amorphous Si3N4 with 4.3×10¹⁴ cm⁻² NH2 and 4.3×10¹⁴ cm⁻² NH, bis(diethylamino)silane adsorbed, 2.33 nm² supercell by transition-state theory on rev-vdW-DF2//r2SCAN+rVV10 (remark: not checked against measurements; one patch of a glass that a learned potential made; the slab has a lower form) -> Arrhenius activation energy of molecular desorption (250 °C) 0.70 eV, log10 of the rate constant of molecular desorption in s⁻¹ (150 °C) 10.6, log10 of the rate constant of molecular desorption in s⁻¹ (250 °C) 12.2
methylated a-SiO2 (SiOCH model) with 2.8 Si-CH3 and 1.4 OH per nm², bis(ethylcyclopentadienyl)ruthenium adsorbed on a full inhibitor layer of butyl(dimethylamino)dimethylsilane (bound by SiMe2(nBu)(NMe2) + H* → SiC6H15* + C2H7N; 0.7 per nm²), 1.45 nm² supercell by transition-state theory on optB88-vdW//r2SCAN+rVV10 (remark: not checked against measurements; one patch of a glass that a learned potential made; the slab may have a lower form; with estimated vibrations) -> Arrhenius activation energy of molecular desorption (250 °C) 0.79 eV, log10 of the rate constant of molecular desorption in s⁻¹ (150 °C) 8.9, log10 of the rate constant of molecular desorption in s⁻¹ (250 °C) 10.7, log10 of the rate constant of molecular desorption in s⁻¹ (350 °C) 11.9
bare Mo(110) surface, MoCl5 adsorbed on a full inhibitor layer of phenol (bound by phenol → C6H5O* + ½ H2; 2.6 per nm²), 1.54 nm² supercell by transition-state theory on rev-vdW-DF2//r2SCAN+rVV10 (remark: not checked against measurements; each molecule is taken to wait as the bound ion; the adsorbed precursor is ionized, so this holds only at about one per cell; with estimated vibrations) -> Arrhenius activation energy of molecular desorption (400 °C) 1.09 eV, log10 of the rate constant of molecular desorption in s⁻¹ (250 °C) 6.3, log10 of the rate constant of molecular desorption in s⁻¹ (400 °C) 8.7, log10 of the rate constant of molecular desorption in s⁻¹ (550 °C) 10.2
bare C54 TiSi2(001) surface, HfCl4 adsorbed on a full inhibitor layer of butylphosphonic acid (bound by BuPO3H2 → PC4H10O3* + H*; 3.8 per nm²), 1.57 nm² supercell by transition-state theory on rev-vdW-DF2//r2SCAN+rVV10 (remark: not checked against measurements; the slab has a lower form; with estimated vibrations) -> Arrhenius activation energy of molecular desorption (250 °C) 0.97 eV, log10 of the rate constant of molecular desorption in s⁻¹ (150 °C) 6.0, log10 of the rate constant of molecular desorption in s⁻¹ (250 °C) 8.3, log10 of the rate constant of molecular desorption in s⁻¹ (350 °C) 9.8
amorphous TiO2 surface bearing 4.1 OH groups per nm², bis(cyclopentadienyl)dimethylhafnium adsorbed, 1.46 nm² supercell by transition-state theory on ωB97M-V//r2SCAN+rVV10 (remark: not checked against measurements; one patch of a glass that a learned potential made) -> Arrhenius activation energy of molecular desorption (250 °C) 1.09 eV, log10 of the rate constant of molecular desorption in s⁻¹ (150 °C) 5.1, log10 of the rate constant of molecular desorption in s⁻¹ (250 °C) 7.6, log10 of the rate constant of molecular desorption in s⁻¹ (350 °C) 9.3, log10 of the rate constant of molecular desorption in s⁻¹ (450 °C) 10.4
bare W(110) surface, pentakis(dimethylamido)tantalum adsorbed on a full inhibitor layer of aniline (bound by aniline → C6H6N* + ½ H2; 2.0 per nm²), less one molecule per cell,, 1.48 nm² supercell by transition-state theory on optB88-vdW//r2SCAN+rVV10 (remark: not checked against measurements; with estimated vibrations) -> Arrhenius activation energy of molecular desorption (250 °C) 1.21 eV, log10 of the rate constant of molecular desorption in s⁻¹ (150 °C) 5.2, log10 of the rate constant of molecular desorption in s⁻¹ (250 °C) 8.0, log10 of the rate constant of molecular desorption in s⁻¹ (350 °C) 9.8
bare Ru(0001) surface, RuO4 adsorbed on a full inhibitor layer of butanethiol (bound by BuSH → C4H9S* + ½ H2; 5.7 per nm²), 1.57 nm² supercell by transition-state theory on r2SCAN+rVV10 (remark: not checked against measurements; each molecule is taken to wait as the bound ion; it binds more strongly between the inhibitors; the adsorbed precursor is ionized, so this holds only at about one per cell; with estimated vibrations) -> Arrhenius activation energy of molecular desorption (250 °C) 1.12 eV, log10 of the prefactor of molecular desorption in s⁻¹ (250 °C) 15.4, log10 of the rate constant of molecular desorption in s⁻¹ (150 °C) 2.1, log10 of the rate constant of molecular desorption in s⁻¹ (250 °C) 4.6, log10 of the rate constant of molecular desorption in s⁻¹ (350 °C) 6.3
Si(100)-(2×1), with one H on each dimer atom, HfCl4 adsorbed, 1.18 nm² cell by transition-state theory on ωB97M-V//r2SCAN+rVV10 (remark: not checked against measurements) -> Arrhenius activation energy of molecular desorption (250 °C) 0.48 eV, log10 of the rate constant of molecular desorption in s⁻¹ (150 °C) 10.5, log10 of the rate constant of molecular desorption in s⁻¹ (250 °C) 11.6, log10 of the rate constant of molecular desorption in s⁻¹ (350 °C) 12.4, log10 of the rate constant of molecular desorption in s⁻¹ (450 °C) 12.9